{"compound": "monoclinic Y2Sc3N5", "space_group": "C2/m, no. 12", "system": "Ti substituting for Sc (Ti_Sc) (site 1 of 2), 1 in 9", "method": "PBE", "remark": "doubtful: it includes the strain energy of another functional's geometry", "substitution energy [eV]": 0.37}
{"compound": "trigonal Mg3Bi2", "system": "Cu substituting for Mg (Cu_Mg) (6-fold site), 1 in 18", "method": "PBEsol", "remark": "doubtful", "substitution energy [eV]": 1.98}
{"compound": "TaSiC2", "space_group": "P3m1", "system": "V substituting for Si, 1 in 9", "method": "PBEsol", "substitution energy [eV]": 0.05}
{"compound": "cubic LiSrTiH6", "space_group": "F-43m, no. 216", "system": "vanadium substituting for Ti, 1 in 4", "method": "PBE", "remark": "doubtful: it includes the strain energy of another functional's geometry", "substitution energy [eV]": 0.17}
{"compound": "cubic CaF2", "space_group": "Fm-3m, no. 225", "system": "S substituting for F (S_F), 1 in 32", "method": "RPBE", "remark": "doubtful: it includes the strain energy of another functional's geometry", "substitution energy [eV]": 6.83}
{"compound": "orthorhombic YSc2InN4", "space_group": "Pmmm, no. 47", "system": "C substituting for N (C_N) (next to 2 In, 2 Sc and 2 Y), 1 in 16", "method": "PBE", "remark": "doubtful: it includes the strain energy of another functional's geometry", "substitution energy [eV]": 3.46}
{"compound": "zinc-blende SiGe", "space_group": "F-43m", "system": "B substituting for Si, 1 in 16", "method": "r²SCAN", "remark": "doubtful: it includes the strain energy of another functional's geometry", "substitution energy [eV]": 0.88}
{"compound": "tetragonal WMoSi4", "space_group": "P4/mmm, no. 123", "system": "Nb substituting for W (Nb_W), 1 in 4", "method": "PBE", "substitution energy [eV]": -0.40}
{"compound": "Sc2Se2Te", "system": "Bi substituting for Te (Bi_Te) in a sheet, 1 in 7", "method": "PBEsol", "substitution energy [eV]": 1.80}
{"compound": "KBi2", "space_group": "Fd-3m", "system": "Ge substituting for Bi, 1 in 16", "method": "PET-OMAD-S (machine-learned potential)", "substitution energy [eV]": 0.62}
{"compound": "hexagonal TaMoS4", "space_group": "P-6m2, no. 187", "system": "W substituting for Mo (W_Mo), under +1% of biaxial strain in the (0001) plane, 1 in 4", "method": "PET-OMat-S (machine-learned potential)", "remark": "doubtful: it includes the strain energy of another functional's geometry", "substitution energy [eV]": 0.19}
{"compound": "orthorhombic HfZr3O8", "space_group": "Amm2, no. 38", "system": "Ti substituting for Zr (Ti_Zr) (site 2 of 2), 1 in 6", "method": "rVV10", "remark": "doubtful: it includes the strain energy of another functional's geometry", "substitution energy [eV]": 1.38}
{"compound": "monoclinic B3Al2P5", "space_group": "Cm, no. 8", "system": "Ti substituting for Al (Ti_Al) (site 1 of 2), 1 in 6", "method": "LDA", "remark": "doubtful: it includes the strain energy of another functional's geometry", "substitution energy [eV]": -0.02}
{"compound": "Pb2SeTe", "space_group": "R-3m", "system": "Bi substituting for Pb, 1 in 14", "method": "BLYP", "remark": "doubtful: it includes the strain energy of another functional's geometry", "substitution energy [eV]": 1.42}
{"compound": "trigonal TaSi4C5", "space_group": "P3m1, no. 156", "system": "As substituting for C (As_C) (site 5 of 5), 1 in 20", "method": "PBEsol", "substitution energy [eV]": 2.54}
{"compound": "MgCdSnSiO6", "space_group": "R3", "system": "Au substituting for Mg, 1 in 4", "method": "PBEsol", "substitution energy [eV]": 7.88}
{"compound": "trigonal Sn2S3Te", "space_group": "P3m1, no. 156", "system": "I substituting for Te (I_Te), 1 in 4", "method": "PBE+D3(BJ)", "substitution energy [eV]": -0.86}
{"compound": "delafossite AgAlO2", "space_group": "R-3m, no. 166", "system": "Mg substituting for Al (Mg_Al), 1 in 7", "method": "MACE-MPA-0 (machine-learned potential)", "substitution energy [eV]": 2.11}
{"compound": "MgCdSSe", "space_group": "P3m1", "system": "Al substituting for Mg, 1 in 9", "method": "PBEsol+D3(BJ)", "remark": "doubtful: it includes the strain energy of another functional's geometry", "substitution energy [eV]": 1.96}
{"compound": "Sc3In2N5", "space_group": "C2/m", "system": "Sn substituting for Sc (site 1 of 2), 1 in 9", "method": "PET-MAD-S 1.6 (machine-learned potential)", "substitution energy [eV]": 4.88}
{"compound": "TiMoN2", "space_group": "P-3m1", "system": "C substituting for N, 1 in 18", "method": "PBE", "remark": "doubtful: it includes the strain energy of another functional's geometry", "substitution energy [eV]": 1.72}
{"compound": "monoclinic Hf3ZrSe5Te3", "space_group": "Pm, no. 6", "system": "P substituting for Se (P_Se) (site 2 of 5), 1 in 10", "method": "PBE+D3(BJ)", "substitution energy [eV]": 1.48}
{"compound": "SnCdSeTe", "space_group": "R3m", "system": "Sb substituting for Sn, 1 in 7", "method": "LDA", "remark": "doubtful: it includes the strain energy of another functional's geometry", "substitution energy [eV]": 0.51}
{"compound": "trigonal TiSnS3Se", "space_group": "P3m1, no. 156", "system": "N substituting for S (N_S) (site 1 of 3), under +1.6% of biaxial strain in the (0001) plane, 1 in 12", "method": "r2SCAN+rVV10", "remark": "doubtful: it includes the strain energy of another functional's geometry", "substitution energy [eV]": 2.90}
{"compound": "cubic Ti6Ir7Al16", "space_group": "Fm-3m, no. 225", "system": "Ge substituting for Al (Ge_Al) (9-fold site), 1 in 16", "method": "PBE", "substitution energy [eV]": 0.20}
{"compound": "Heusler TiAlRu2", "system": "Ag substituting for Ru (Ag_Ru), 1 in 16", "method": "MACE-MPA-0 (machine-learned potential)", "substitution energy [eV]": 1.03}
{"compound": "rhombohedral InAlO3", "space_group": "R32, no. 155", "system": "Pb substituting for In (Pb_In), 1 in 8", "method": "MACE-MPA-0+D3(BJ) (machine-learned potential)", "substitution energy [eV]": 2.58}
{"compound": "orthorhombic TiSi", "space_group": "Cmmm, no. 65", "system": "Sc substituting for Ti (Sc_Ti), 1 in 16", "method": "r²SCAN", "substitution energy [eV]": 0.30}
{"compound": "hexagonal Hf3As2S3", "space_group": "P-62m, no. 189", "system": "Si substituting for As (Si_As), 1 in 6", "method": "PET-OMat-S (machine-learned potential)", "substitution energy [eV]": 1.38}
{"compound": "orthorhombic Ge3Si3N8", "space_group": "Imm2, no. 44", "system": "Al substituting for Ge (Al_Ge) (4-fold site), 1 in 6", "method": "PBE", "remark": "doubtful: it includes the strain energy of another functional's geometry", "substitution energy [eV]": -0.95}
{"compound": "trigonal Sn2SSe3", "space_group": "P3m1, no. 156", "system": "Sb substituting for Sn (Sb_Sn) (next to 6 Se), 1 in 8", "method": "PBE+D3(BJ)", "substitution energy [eV]": 0.72}
{"compound": "tetragonal GeSi5N8", "space_group": "I-4, no. 82", "system": "Ga substituting for Si (Ga_Si) (site 1 of 2), 1 in 10", "method": "PET-OMat-S (machine-learned potential)", "substitution energy [eV]": 2.69}